With r2SCAN, we obtain for Y7Pt3 (space group P63mc) a net magnetic moment of 0.25 μB/atom.

Calculations on LiYTe5 (space group Cmcm) (compare: mixture) with LDA against the same mixture relaxed again yield an energy in LDA above the mixture of its competing phases of 73 meV per atom.

With r2SCAN, we obtain for the (001) surface plane of WTa3Sn2MgLiO16 (space group P-421m, #113) a surface energy of 0.31 J/m2.

With r2SCAN, we obtain for the (11-20) surface plane of Al14Ga13Ge2As27 (space group R3, #146) (remark: may be polar) a surface energy of 1.06 J/m2.

With r2SCAN, we obtain for AlOsRu6Ti6 (space group R-3m, #166) a bulk modulus of 233 GPa.

Calculations on Nb7Ag2O19 (space group C2, #5) with r2SCAN yield a density of 5.69 g/cm³, an energy above competing phases of 35 meV/atom and a cohesive energy of 6.26 eV/atom.

Calculations on the (0001) surface plane of Al4In (space group P-3, #147) with r2SCAN yield a surface energy of 0.36 J/m2.

Calculations on ScYCaO4 (space group Pnma, #62) with r2SCAN yield a volume of 12.7 Å³/atom.